Simulation summary

With r²SCAN+rVV10, we obtain for Br2 Cl1 Sc1 in #71 a ΔE$_{f}$ of -2.10 eV/atom.